Calculated properties

| Crystal | Space group | Functional | Formation energy from the elements [eV per atom] |
|---|---|---|---|
| Li₂IrTeSe₅ | Pmn2₁, #31 | r2SCAN meta-GGA | -0.6 |